DFT results

Task: estimate the r²SCAN+rVV10 result for BaB2Te2S6 (space group P-1) (remark: has imaginary modes; without LO-TO splitting).
Answer: highest-frequency Γ mode without LO–TO splitting 973 1/cm

Q: What does r²SCAN+U give for CrAsO4 (space group Cmmm) (remark: without LO-TO splitting)?
A: The highest-frequency Γ mode without LO–TO splitting is 817 1/cm.

Task: estimate the r²SCAN+U result for NbMoO4 (space group Cmmm) (remark: has imaginary modes; without LO-TO splitting).
Answer: highest-frequency Γ mode without LO–TO splitting 772 1/cm

Task: estimate the r²SCAN+rVV10 result for NaH2AsO4·H2O (space group P21/m) (remark: without LO-TO splitting).
Answer: highest-frequency Γ mode without LO–TO splitting 3529 1/cm

Task: estimate the r2SCAN result for Tb3CuSnS7 (space group P63) (remark: without LO-TO splitting).
Answer: highest-frequency Γ mode without LO–TO splitting 388 1/cm

Task: estimate the r2SCAN result for ThFeH6 (space group R-3m) (remark: has imaginary modes; without LO-TO splitting).
Answer: highest-frequency Γ mode without LO–TO splitting 1936 1/cm

Task: estimate the r²SCAN+U result for MgCr2Ge4O12 (space group C2) (remark: without LO-TO splitting).
Answer: highest-frequency Γ mode without LO–TO splitting 928 1/cm

Q: What does r2SCAN give for CaSn2S3 (space group I4/mmm) (remark: has imaginary modes; without LO-TO splitting)?
A: The highest-frequency Γ mode without LO–TO splitting is 222 1/cm.